DFT results

AgZn7Al4 (#164) by r²SCAN => density of states at the Fermi energy 0.26 per eV per atom
KAg2NpBr8 (#2) by r2SCAN+U => formation energy -1.2 eV per atom
Zn3B7O13F boracite by r²SCAN => dE_g/dP 44.7 meV/GPa, computed derivative of the band gap with respect to ln V -6.72 eV, computed derivative of the smallest direct gap with respect to ln V -6.72 eV, bulk modulus of elasticity 151 GPa
NaCa3OsO6 (R-3c) by r²SCAN => antiferromagnetic transition temperature 93 K, mean-field estimate of the ordering temperature 125 K, Curie-Weiss temperature θCW -155 K, magnon energy bandwidth 23 meV, speed of the fastest magnons 12 km/s